Computed values

When Fe$_2$PtCu$_8$ (C2/m) is calculated with LDA, the density of states within about 0.4 eV of the Fermi energy is 0.552 states/eV per atom, the electron spin polarization in an energy window around E$_F$ is -39.63 % and the max. atomic spin moment m$_s$ is 2.636 μ_B. We ran vdW-DF-cx on Ge$_7$Si$_4$C$_3$ (R3m) ((0001)-plane biaxial strain: +2.4%, cell clamped out of plane) and found that its density of states within about 0.4 eV of the Fermi energy is 0.078 states/eV per atom.